SrLa$_{3}$LuSi$_{3}$O$_{13}$ in P2$_{1}$, (011)-oriented surface | r2SCAN | surface energy: 1.24 J/m2